Computed values

compound & symmetry & system & theory & remark & result \\
\hline
reaction Rh(EtCp)(cod)* → Rh(cod)* + (EtCp)* on Rh(211) precovered with 11.2 H per nm² & - & 1.78 nm² cell, cod: 1,5-cyclooctadiene & harmonic transition-state theory on optB88-vdW//rev-vdW-DF2 & the same calculation in rev-vdW-DF2 missed its lab check on clean surfaces' barriers; an adsorbate's ring lies on the surface, and has nearly left its metal; may be too fast, as any rise to the separated fragments isn't counted & log10 k_fwd (s⁻¹) at 200 °C 10.4; log10 k_fwd (s⁻¹) at 300 °C 10.9; log10 k_fwd (s⁻¹) at 400 °C 11.2 \\
ordered Hf0.5Zr0.5O2 & Pc & Al-on-Hf substitution complexed with a Ti-on-Hf substitution, ferroelectric orthorhombic phase with alternating (001) planes of Hf and Zr, q = -1 & DFT (r2SCAN) & - & Bader effective charge of an individual Zr atom at a distance of 4.5 Å from the defect center 2.66 e; Bader effective charge of an individual Zr atom at a distance of 5.3 Å from the defect center 2.66 e \\